Computed values

formula & method & equilibrium interface separation deq [Å] \\
\hline
corundum-type Al₂O₃(112̄0) covered by CuZn(110) & r2SCAN+rVV10 & 2.01 \\
Hf-terminated SrHfO₃(010) covered by Cu(001) & r2SCAN+rVV10 & 1.95 \\
bixbyite-type In₂O₃(110) covered by Cu(001) & r2SCAN+rVV10 & 1.82 \\
Ca-terminated CaSnO₃(010) covered by Rh(111) & r2SCAN+rVV10 & 2.32 \\
ScPO₄(100) covered by Cr(110) & r2SCAN+rVV10 & 1.84 \\
Pd(001) on CaF2(111) (fluorite structure) & r2SCAN+rVV10 & 2.39 \\
Ta₂O₅(100) covered by W(110) & r2SCAN+rVV10 & 1.62 \\
BaO(001) covered by Tl(0001) & r2SCAN+rVV10 & 3.18 \\
Ru(0001) on YF3(010) (β-YF3 structure) & r2SCAN+rVV10 & 2.48 \\
corundum-type Al₂O₃(011̄2) covered by Cu(111) & r2SCAN+rVV10 & 2.10 \\
Pd(111) on NaCl(001) (rock salt structure) & r2SCAN+rVV10 & 2.75 \\
ZnO(101̄0) covered by Cu₃Au(111) & r2SCAN+rVV10 & 2.11 \\